First-principles data

- AgV2O6 (space group C2/c): r²SCAN+U maximum local magnetic moment 0.46 Bohr magnetons, volume magnetization μ$_{0M}$ 0.00 T, magnetic energy difference ΔE = E$_{other}$ − E$_{FM}$ (lowest-energy other order) -4 meV per magnetic atom
- Gd$_2$CrMo$_2$O$_{12}$ (space group No. 32): r2SCAN meta-GGA (remark: the magnetic order is undecided) maximum local magnetic moment 6.85 Bohr magnetons, volume magnetization μ$_{0M}$ 0.00 T, magnetic energy difference ΔE = E$_{other}$ − E$_{FM}$ (lowest-energy other order) 0.0 meV per magnetic atom